Calculations on Ag_Si in Si (charge -2, spin 1/2, about C1 symmetry, nucleus: Si with 4 Si at 2.36 to 2.37 Å, 3.85 Å from the atom with the most spin) with HSE06 hybrid DFT yield a site spin magnetisation (Voronoi-cell integration) of 0.034 electrons, a s-orbital spin population in the atom's PAW sphere of 0.004 electrons, a PAW-sphere p spin population of the atom of 0.012 electrons and an atomic d spin population ρd (PAW sphere) of 0.001 electrons.
Calculations on an In atom (neighbours O at 2.04, 2.06, 2.06, 2.13 and 2.64 Å; nearest metal Zn at 2.81 Å; 4.97 Å from the defect) at an O vacancy (charge +1; the missing O was bonded to 2 In and 1 Ga; nearest metals Ga at 1.8 Å, In at 2.5 Å, In at 2.5 Å, Zn at 2.9 Å and Ga at 3.0 Å) in amorphous In-Ga-Zn oxide (In:Ga:Zn = 2:3:1) with HSE06 on r²SCAN geometries (remark: not checked against measurements; a learned potential made the glass; it may ionize in a larger cell; this method's Ga and In couplings were 30 to 70% too small in two measured radicals; the isotropic part lacks core polarization; this form is never the stable one in HSE06) yield a Fermi contact term for ¹¹⁵In of 299 MHz, a ¹¹⁵In hyperfine interaction along the principal axis of weakest coupling of 293 MHz, an A_mid(¹¹⁵In) (hyperfine principal value of intermediate magnitude) of 293 MHz and a ¹¹⁵In HFCC (largest-magnitude principal component) of 310 MHz.
Calculations on the gas-phase reaction Mo(NtBu)2(NMe2)2 → Mo(NtBu)2H(NMe2) + MeN=CH2 with ωB97M-V//PBE0-D3(BJ) (remark: not checked against measurements) yield a ΔrH(298 K) of 141.8 kJ/mol, a reaction free energy at 298 K and 1 bar of 90 kJ/mol, a reaction free energy at 500 K and 1 bar of 52 kJ/mol and a reaction free energy at 700 K and 1 bar of 15 kJ/mol.
With PBE0-D3(BJ), we obtain for the gas-phase reaction AlBrI2 → AlBrI + I (remark: not checked against measurements) a heat of reaction, ΔH, at 298 K of 316.0 kJ/mol and a molar reaction entropy at 298 K, 1 bar of 138 J/(mol K).
With r²SCAN-D4//ωB97X-D3(BJ), we obtain for the gas-phase dissociative electron attachment e⁻ + Cu(acac)(SMe2) → Cu(acac)⁻ + Me2S (acac: acetylacetonato) (remark: not checked against measurements) a thermochemical threshold Eth(0 K) of 1.05 eV.
Calculations on Co_Si in 4H-SiC (4H polytype, charge -2, spin 3/2, on the hexagonal site of Si, about C3v symmetry, nucleus: Si with 4 C at 1.82 to 1.91 Å, 3.07 Å from the atom with the most spin, mean of 3 alike) with DD-PBE0 on HSE06 geometries yield a site spin magnetisation (Voronoi-cell integration) of 0.013 electrons.
With HSE06 on r²SCAN geometries, we obtain for an O atom (bonded to 1 In, 1 Ga and 1 Zn; 3.16 Å from the defect) at an O vacancy holding one H (charge +1; as H on metal; the missing O was bonded to 1 In and 2 Ga; nearest metals In at 2.0 Å, Ga at 2.7 Å, Ga at 2.9 Å, Zn at 3.2 Å and Zn at 3.3 Å) in low-density amorphous InGaZnO4 (4.75 g/cm³) (remark: such values missed their lab check; a learned potential made the glass; includes a lasting rearrangement of the glass) an oxygen-17 quadrupolar coupling C_Q of 4.65 MHz.
With RPBE, we obtain for a 5-atom Mg cluster on W(110) (unreacted with the surface) (remark: the same calculation in r2SCAN+rVV10 missed its lab check) an energy of the heaped or upright form less the flat-lying form of 1.21 eV.